clean tungsten (110) surface, reaction [C2H5O]* + HfCl4 → Cl* + [C2H5O]HfCl3 at a full inhibitor layer of ethanol (bound by EtOH → C2H5O* + ½ H2; 6.7 per nm²), less one molecule per cell,, 1.48 nm² supercell, gas pressure 10 Pa
functional: transition-state theory on r2SCAN+rVV10
remark: not checked against measurements; from a constrained structure, not a true saddle; the reference layer relaxed to a lower form; the separated products may be too high; the top may be a constrained point on the way into the layer; with estimated vibrations
log10 of the net rate per site in s⁻¹ at 150 °C, ignoring competing reactions: -8.9
log10 of the net rate per site in s⁻¹ at 250 °C, ignoring competing reactions: -7.4
log10 of the net rate per site in s⁻¹ at 350 °C, ignoring competing reactions: -6.3

clean ruthenium (0001) surface, reaction HfI4 → HfI3* + I* at a full inhibitor layer of acetylacetone (enol) (bound by Hacac → C5H7O2* + ½ H2; 2.5 per nm²), 1.57 nm² supercell, gas pressure 10 Pa
functional: transition-state theory on r2SCAN+rVV10
remark: not checked against measurements; from a constrained structure, not a true saddle; other bonds change too; the inhibitors move aside, over an unknown barrier; the product can fall back, so it assumes a further step that takes 1 s; with estimated vibrations
log10 of the net rate per site in s⁻¹ at 150 °C, ignoring competing reactions: 4.0
log10 of the net rate per site in s⁻¹ at 250 °C, ignoring competing reactions: 3.9
log10 of the net rate per site in s⁻¹ at 350 °C, ignoring competing reactions: 3.2

bare Mo(110), reaction Mo(PhEt)2 → C16H19Mo* + H* (by C-H scission; Mo(PhEt)2 = bis(ethylbenzene)molybdenum) at a full inhibitor layer of acetylacetone (enol) (bound by Hacac → C5H7O2* + ½ H2; 3.3 per nm²), less one molecule per cell,, 1.54 nm² cell, gas at 10 Pa
functional: transition-state theory on rev-vdW-DF2//r2SCAN+rVV10
remark: not checked against measurements; assumes that the H is carried off; with estimated vibrations
log10 of the net rate per site in s⁻¹ at 150 °C, ignoring competing reactions: -0.9
log10 of the net rate per site in s⁻¹ at 250 °C, ignoring competing reactions: -1.2
log10 of the net rate per site in s⁻¹ at 350 °C, ignoring competing reactions: -1.3

a-SiO2 with a surface OH coverage of 4.1 per nm², reaction O-H* + HfCp2Cl2 → O-Hf(C5H5)2Cl* + HCl (HfCp2Cl2 = dichlorobis(cyclopentadienyl)hafnium), 1.45 nm² supercell, gas pressure 10 Pa
functional: transition-state theory on r2SCAN+rVV10
remark: this method missed its lab check on sticking probabilities; a lower path may exist; one patch of a glass that a learned potential made; the adsorbed and transition states count from slightly different forms of the surface; the slab has a lower form
log10 of the net rate per site in s⁻¹ at 150 °C, ignoring competing reactions: 1.7
log10 of the net rate per site in s⁻¹ at 250 °C, ignoring competing reactions: 1.1
log10 of the net rate per site in s⁻¹ at 350 °C, ignoring competing reactions: 0.4
log10 of the net rate per site in s⁻¹ at 450 °C, ignoring competing reactions: -0.1

a-TiO2 with a surface OH coverage of 4.1 per nm², reaction Hf(MeCp)2Me(OMe) → Hf(MeCp)2(OMe)* + Me* (Hf(MeCp)2Me(OMe) = methoxo(methyl)bis(methylcyclopentadienyl)hafnium), 1.46 nm² supercell, gas pressure 10 Pa
functional: transition-state theory on HSE06-D3(BJ)//r2SCAN+rVV10
remark: r2SCAN+rVV10 missed its lab check on sticking probabilities; a lower path may exist; one patch of a glass that a learned potential made; the product can fall back, so it assumes a further step that takes 1 s; the saddle covers only part of the step; with estimated vibrations
log10 of the net rate per site in s⁻¹ at 150 °C, ignoring competing reactions: 0.6
log10 of the net rate per site in s⁻¹ at 250 °C, ignoring competing reactions: -1.5
log10 of the net rate per site in s⁻¹ at 350 °C, ignoring competing reactions: -4.1
log10 of the net rate per site in s⁻¹ at 450 °C, ignoring competing reactions: -6.1

bare TiN(100) surface, reaction MoCl5 → MoCl4* + Cl* at a full inhibitor layer of CF3COOH (bound by CF3COOH → C2O2F3* + ½ H2; 5.6 per nm²), 1.78 nm² supercell, gas pressure 10 Pa
functional: transition-state theory on optB88-vdW//r2SCAN+rVV10
remark: not checked against measurements; from a constrained structure, not a true saddle; the final products' energy is unknown; with estimated vibrations
log10 of the net rate per site in s⁻¹ at 250 °C, ignoring competing reactions: -25.3
log10 of the net rate per site in s⁻¹ at 400 °C, ignoring competing reactions: -20.2
log10 of the net rate per site in s⁻¹ at 550 °C, ignoring competing reactions: -16.9

amorphous Al2O3 with 7.2 OH per nm², reaction [C6H4N3]* + MoO2Cl2 → Cl* + [C6H4N3]MoO2Cl at a full inhibitor layer of benzotriazole (bound by benzotriazole + OH* → C6H4N3* + H2O; 3.6 per nm²), less one molecule per cell,, 1.11 nm² cell, gas at 10 Pa
functional: transition-state theory on rev-vdW-DF2//r2SCAN+rVV10
remark: not checked against measurements; from a constrained structure, not a true saddle; one patch of a glass that a learned potential made; the slab has a lower form; with estimated vibrations
log10 of the net rate per site in s⁻¹ at 250 °C, ignoring competing reactions: -7.6
log10 of the net rate per site in s⁻¹ at 400 °C, ignoring competing reactions: -6.2
log10 of the net rate per site in s⁻¹ at 550 °C, ignoring competing reactions: -5.2

clean copper (111) surface, reaction HfCl4 → HfCl3* + Cl* at a full inhibitor layer of acetylacetone (enol) (bound by Hacac → C5H7O2* + ½ H2; 2.7 per nm²), 1.48 nm² supercell, gas pressure 10 Pa
functional: transition-state theory on rev-vdW-DF2//r2SCAN+rVV10
remark: not checked against measurements; the inhibitors move aside, over an unknown barrier; with estimated vibrations
log10 of the net rate per site in s⁻¹ at 150 °C, ignoring competing reactions: 4.2
log10 of the net rate per site in s⁻¹ at 250 °C, ignoring competing reactions: 4.1
log10 of the net rate per site in s⁻¹ at 350 °C, ignoring competing reactions: 4.0

NH2/NH-terminated amorphous Si3N4 (4.3 NH2/nm², 4.3 NH/nm²), reaction Mo(CO)6 → Mo(CO)5* + CO at a full inhibitor layer of trichloro(propyl)silane (bound by Si(nPr)Cl3 + H* → SiC3H7Cl2* + HCl; 2.6 per nm²), less one molecule per cell,, 1.16 nm² supercell, gas pressure 10 Pa
functional: transition-state theory on HSE06-D3(BJ)//r2SCAN+rVV10
remark: not checked against measurements; its edge-sharing tetrahedra may be unusually reactive; one patch of a glass that a learned potential made; the slab has a lower form; with estimated vibrations
log10 of the net rate per site in s⁻¹ at 150 °C, ignoring competing reactions: -17.0
log10 of the net rate per site in s⁻¹ at 250 °C, ignoring competing reactions: -13.8
log10 of the net rate per site in s⁻¹ at 350 °C, ignoring competing reactions: -11.6

amorphous WO3 with 4.1 × 10¹⁴ OH/cm² (model of W native oxide), reaction O-H* + SiMe3(NMe2) → O-SiMe3* + HNMe2 (SiMe3(NMe2) = (dimethylamino)trimethylsilane), 1.46 nm² supercell, gas pressure 10 Pa
functional: transition-state theory on r2SCAN+rVV10
remark: this method missed its lab check on sticking probabilities; a higher saddle may lie on the way; a lower path may exist; no saddle was found; one patch of a glass that a learned potential made; with estimated vibrations
log10 of the net rate per site in s⁻¹ at 150 °C, ignoring competing reactions: 4.4
log10 of the net rate per site in s⁻¹ at 250 °C, ignoring competing reactions: 4.3
log10 of the net rate per site in s⁻¹ at 350 °C, ignoring competing reactions: 4.0
log10 of the net rate per site in s⁻¹ at 450 °C, ignoring competing reactions: 3.6

a-HfO2 with a surface OH coverage of 6.7 per nm², reaction O-H* + Ru(tmm)(CO)3 → O-Ru(CO)3(tmm·H)* (Ru(tmm)(CO)3 = tricarbonyl(trimethylenemethane)ruthenium) at a full inhibitor layer of ethanol (bound by EtOH + OH* → C2H5O* + H2O; 5.9 per nm²), less one molecule per cell,, 1.19 nm² supercell, gas pressure 10 Pa
functional: transition-state theory on HSE06-D3(BJ)//r2SCAN+rVV10
remark: not checked against measurements; from a constrained structure, not a true saddle; one patch of a glass that a learned potential made; the product can fall back, so it assumes a further step that takes 1 s; with estimated vibrations
log10 of the net rate per site in s⁻¹ at 150 °C, ignoring competing reactions: -31.3
log10 of the net rate per site in s⁻¹ at 250 °C, ignoring competing reactions: -28.1
log10 of the net rate per site in s⁻¹ at 350 °C, ignoring competing reactions: -25.9

hydroxylated m-ZrO2(-111) with 4.5 × 10¹⁴ bridging OH/cm², reaction C4H9S* + H* → BuSH at a full inhibitor layer of butanethiol (bound by BuSH + OH* → C4H9S* + H2O; 3.0 per nm²), slab cell with a surface area of 1.33 nm²
functional: transition-state theory on optB88-vdW//r2SCAN+rVV10
remark: r2SCAN+rVV10 missed its lab check on layers' densities and losses; the loss may only thin the layer
log10 of the net rate per site in s⁻¹ at 150 °C, ignoring competing reactions: -2.9
log10 of the net rate per site in s⁻¹ at 250 °C, ignoring competing reactions: 1.2
log10 of the net rate per site in s⁻¹ at 350 °C, ignoring competing reactions: 4.0
log10 of the net rate per site in s⁻¹ at 450 °C, ignoring competing reactions: 5.9

amorphous Ta2O5 with 4.7 OH per nm², reaction O-H* + Hf(OiPr)4 → O-Hf(OiPr)3* + iPrOH (Hf(OiPr)4 = tetraisopropoxohafnium), 1.27 nm² cell, gas at 10 Pa
functional: transition-state theory on optB88-vdW//r2SCAN+rVV10
remark: r2SCAN+rVV10 missed its lab check on sticking probabilities; an upper limit; no saddle was found; one patch of a glass that a learned potential made; the adsorbed molecule has a nearly broken bond; the path is probably at a poor site; the slab has a lower form
log10 of the net rate per site in s⁻¹ at 150 °C, ignoring competing reactions: 4.1
log10 of the net rate per site in s⁻¹ at 250 °C, ignoring competing reactions: 4.1
log10 of the net rate per site in s⁻¹ at 350 °C, ignoring competing reactions: 4.0
log10 of the net rate per site in s⁻¹ at 450 °C, ignoring competing reactions: 4.0